PBEsol predicts that Se substituting for O (4-fold site) in IrNi2AgO6 (R3) (1 in 24) has a near-Fermi-level density of states (DOS, window half-width ≈ 0.4 eV) of 0.632 states/eV per atom, a degree of spin polarisation around E$_F$ of -10.63 %, a total spin moment per cell of 5.096 Bohr magnetons and a largest local magnetic moment (spin contribution) of 1.157 Bohr magnetons.
OFR2 gives Mg3Ga (P-6m2) (remark: doubtful) an avg. Fermi velocity v$_F$ of 9.290 10⁵ m/s.
r2SCAN predicts that BaCoF$_6$ (#166) (remark: doubtful) has a calculated band-gap energy of 0.9 eV.
r2SCAN predicts that a neutral missing Ti atom (v$_\text{Ti}$) in Ti$_2$Mo$_2$C$_3$ (#166) (28-atom simulation cell) has a near-Fermi-level density of states (DOS, window half-width ≈ 0.4 eV) of 0.318 states/eV per atom.